First-principles data

According to GGA-PBEsol, IrIn2 (space group I4/mcm) has a volume per atom of 19.7 A^3/atom.